Calculated properties

Crystal, Symmetry, System, Functional, Remark, Result
"HI* on PF3-precovered Ru(0001), 2.9 PF3 nm⁻²", -, 1.02 nm² cell, rev-vdW-DF2, -, minimum bond length from adsorbed-species iodine to surface ruthenium 2.72 Å; I–H bond length in the adsorbate 1.69 Å
fluorinated rutile SnO2(110) (9.3 F/nm²), -, "reaction Sn* + F* + HNMe2(g) → Sn(NMe2)* + HF(g) at a top Sn atom (originally bonded to 5 O and 1 F), 1.29 nm² cell", rev-vdW-DF2//r2SCAN+rVV10, not checked against measurements; a ligand is more a radical than an anion; electrons also move or pair; its electronic state is in doubt; sensitive to the slab's thickness, energy change on ligand uptake -0.47 eV
TiSi, Pnma, "Ni migration by the vacancy mechanism, on Si's site, paired with a vacancy of Si, axes b < c < a", RPBE on r2SCAN geometries, not checked against measurements, "vacancy–solute binding energy, positive for attraction 0.08 eV"
interstitial H in amorphous In-Ga-Zn oxide (In:Ga:Zn = 1:1:2), -, "Fermi level at the conduction band minimum, against ½H2", DFT-r2SCAN, "a learned potential made the glass; the activation energy is too high, to judge by measurements", "standard deviation over samples of the minimum E_form plus long-range migration barrier, charge state +1 0.08 eV"
(001)-oriented monoclinic HfO2 on amorphous SiO2, -, "O vacancy (charge +2; 5.9 Å into the monoclinic HfO2 from the interface; nearest its centre are O at 2.1 Å, Hf at 2.3 Å and Hf at 2.3 Å) in a stack", PBEsol on HSE06 geometries, atoms' shifts narrowly missed their lab check; one small model of the interface, "initial-state Hf 4f core-electron binding energy shift (ΔCEBE) induced by the defect on one atom lying 3.6 Å from its centre, the lower in value of 2 classes at that radius 0.33 eV; initial-state Hf 4f core-electron binding energy shift (ΔCEBE) induced by the defect on one atom lying 3.6 Å from its centre, the higher in value of 2 classes at that radius 0.44 eV; initial-state O 1s binding energy shift due to the defect, for a single atom 3.6 Å from the defect centre 0.41 eV; initial-state O 1s binding energy shift due to the defect, for a single atom 3.7 Å from the defect centre 0.25 eV"
α-cristobalite SiO2(101) with 4.9 single silanols per nm², -, "etch step (*O)3Si(OH) + HF(g) + NH3(g) → (*O)2SiF(OH) + *OH + NH3(g) (HF breaking the Si-O back bond, with NH3 as the proton's relay), 1.63 nm² cell", RPBE//r2SCAN+rVV10, r2SCAN+rVV10 missed its lab check on barriers; a barrierless path may exist; a better way to the gas may need less; a higher saddle may lie on the way; other bonds change too; the saddle covers only a later part of the step, overall barrier including desorption (largest rise from any state to a later one) 1.67 eV
reaction Ti(CH3CH(CH3)O)4* → Ti(CH3CH(CH3)O)3* + CH3CH(CH3)O* on Si/Ti-terminated C54-TiSi2(131) (axes a < b < c), -, -, RPBE//rev-vdW-DF2, "the barrier may be too low, as DFT didn't follow the whole path", activation energy from the adsorbed reactant 0.02 eV; transition-state energy relative to the gas-phase reactant -1.03 eV
pristine wurtzite ZnO(10-10), -, "C atom (in CH3Al; bonded to 3 H and Al) of the adsorbed product of the step AlMe2* → AlMe* + Me* (earlier: AlMe3 monomer dissociates at its bond to Me), coverage 0.75 per nm²", HSE06 ΔSCF on r2SCAN+rVV10 geometries, not checked against measurements; the product may have lower forms, shift in C 1s binding energy from that of C bonded to 3 H and Al in gaseous trimethylaluminum (TMA) -0.62 eV